Simulation summary

Q: What does r2SCAN give for an O atom (bonded to 2 In and 1 Ga; 2.83 Å from the defect) at an O vacancy holding one H (charge -1; as H on metal; the missing O was bonded to 3 In and 1 Zn; nearest metals Zn at 1.6 Å, In at 1.9 Å, In at 2.4 Å, In at 2.4 Å and Ga at 3.5 Å) in amorphous InGaZnO4 (remark: not checked against measurements; a learned potential made the glass; metals trap two of the electrons, and in HSE06 such forms are almost never as stable as charge +1; without the cell's charged background, about 0.2 eV higher per unit of positive charge; with the core hole its sign may differ)?
A: The initial-state O 1s binding energy relative to the average for oxygen in the defect-free film is -0.04 eV and the initial-state ΔBE(O 1s) vs. the same atom without the defect is 0.07 eV.